Calculated properties

Crystal & Symmetry & Case & Method & Remark & Result & observed \\
\hline
FeSi & I$\bar{4}$m2 & - & DFT-r2SCAN & - & largest atomic moment 2.45 μB; magnetisation 0.00 T; size of the spin polarisation at Fermi level 0.0 %; lead of parallel spins over the best other order -34 meV per magnetic atom & FeSi (phase not stated): saturation moment per atom = 0.1 μB (5 K, disordered alloy, per Fe atom, magnetisation measurements) \\
beta-Li$_{3}$N & P6$_{3}$/mmc & - & DFT-HSE06 & - & calculated band gap 2.3 eV & Li3N (P6/mmm): band gap = 2.2 eV (300 K) \\
CeNi$_{5}$SnSi$_{2}$ & Cmcm & - & DFT-r2SCAN & the magnetic order is undecided & largest atomic moment 0.94 μB; magnetisation 0.09 T; size of the spin polarisation at Fermi level 13 %; lead of parallel spins over the best other order 0.0 meV per magnetic atom & - \\
EuAu$_{2}$Ga$_{2}$ & I4/mmm & - & DFT-r2SCAN & - & net moment 0.0 μB/atom & - \\
Sc$_{2}$In & P6$_{3}$/mmc & - & DFT-r2SCAN & - & density 4.92 g/cm³; energy above competing phases -31 meV/atom; cohesive energy 3.96 eV/atom; states at Fermi level 0.88 per eV per atom & - \\
Ag2SnTe3 & P-3m1 & - & DFT-HSE06 & - & calculated band gap 0.0 eV & Ag2SnTe3 (phase not stated): band gap = 0.08 eV (electrical) \\
NaBaSb & P6$_{3}$/mmc & - & DFT-r2SCAN & - & net moment 0.0 μB/atom & - \\
NaLa$_{4}$NiO$_{8}$ & C2/m & double counting: following, kelvin: 600 & PBEsol+DMFT at 600 K, paramagnetic & - & gap of the paramagnet by DMFT 1.4 eV; paramagnet's largest lasting local moment along one axis by DMFT 1.0 μB; largest instantaneous local moment along one axis by DMFT 1.33 μB & - \\
Br$_{2}$O$_{5}$ & P2$_{1}$/c & - & r²SCAN+rVV10 & - & energy of formation 0.3 eV/atom & - \\
AgTaF6 & R-3 & - & r²SCAN+U & - & net moment 0.0 μB/atom & - \\
Cs$_{2}$BeSiO$_{4}$ & C2 & - & r²SCAN+rVV10 & - & bulk modulus 43 GPa & - \\
TiVS$_{2}$ & P$\bar{3}$m1 & - & DFT-r2SCAN & - & shear modulus 80 GPa; Young's modulus 185 GPa & - \\
NaLi$_{2}$P & Fm$\bar{3}$m & - & DFT-HSE06 & - & calculated band gap 2.1 eV & - \\
Hf2Al3C3N & P63/mmc & - & DFT-PBE & - & density 7.74 g/cm³; energy above competing phases 139 meV/atom; cohesive energy 6.39 eV/atom; states at Fermi level 0.16 per eV per atom & - \\
UFeNiSi$_{2}$ & P4/nmm & - & DFT-r2SCAN & - & largest atomic moment 2.00 μB; magnetisation 0.00 T; size of the spin polarisation at Fermi level 0.0 %; lead of parallel spins over the best other order -63.7 meV per magnetic atom & - \\
YNbN$_{2}$I$_{2}$ & C2/m & - & DFT-HSE06 & - & calculated least direct gap 2.73 eV & - \\
trirutile Cr$_{2}$WO$_{6}$ & - & - & r²SCAN+U & - & density 6.81 g/cm³; energy above competing phases -19 meV/atom & density = 6680 kg/m³, or 6.68 g/cm³ \\
Cs$_{2}$KAgTe & Cmc2$_{1}$ & - & DFT-PBE & - & net moment 0.0 μB/atom & - \\
PtRh$_{2}$O$_{4}$ & P4$_{2}$/mmc & - & DFT-r2SCAN & - & volume 12 Å³/atom & - \\
Ag$_{3}$P$_{3}$H$_{4}$ & C2/c & - & DFT-r2SCAN & - & energy of formation 0.0 eV/atom & - \\
Nb$_{5}$Pd$_{4}$P$_{4}$ & I4/m & (110) facet & DFT-r2SCAN & - & surface energy 1.6 J/m2 & - \\
LiBe$_{6}$H$_{13}$ & P2$_{1}$/c & - & DFT-r2SCAN & - & volume 8 Å³/atom & - \\
FeRe$_{2}$O$_{8}$ & C2/m & - & DFT-HSE06 & - & energy of formation -1.6 eV/atom & - \\
Sc2Rh5GaB2 & P4/mbm & - & DFT-PBE & - & net moment 0.0 μB/atom & - \\
LuMg$_{3}$ & R$\bar{3}$m & - & DFT-r2SCAN & - & net moment 0.0 μB/atom & - \\
ordered Ca$_{2}$CdAs$_{0.5}$P$_{1.5}$ & Cm & gap: HSE06, wavelength: 589, thickness: 500 & r²SCAN with independent particles and HSE06's gap & - & electronic permittivity by independent particles 8.50 & - \\
Ca5PdCd2 & Fmmm & - & DFT-r2SCAN & - & volume 30 Å³/atom & - \\
Cs$_{2}$FeBO$_{4}$ & F$\bar{4}$3m & - & r²SCAN+U & - & largest atomic moment 3.77 μB; magnetisation 0.00 T; lead of parallel spins over the best other order -24 meV per magnetic atom & - \\
LaNi$_{4}$B$_{4}$ & P4$_{2}$/n & - & DFT-r2SCAN & - & calculated band gap 0.0 eV & - \\
K$_{2}$SrWO$_{5}$ & C2 & - & DFT-r2SCAN & - & energy of formation -2.4 eV/atom & - \\
RhTe8 & R-3 & - & r²SCAN+rVV10 & - & energy above competing phases 187 meV/atom; states at Fermi level 0.51 per eV per atom & - \\
LiCoP2O7 & C2 & - & r²SCAN+U & - & net moment 0.0 μB/atom & - \\